Compound, Symmetry, Case, measured, Method, Calculated bandgap energy [eV]
CoFe, P-6m2, at the lattice parameters of FePd, "unstrained CoFe (phase not stated): band gap = 0 eV (metallic, no gap)", rVV10, 0.00
SnSi4C5, I-4m2, (001)-plane biaxial strain: +0.75%, -, r²SCAN, 1.52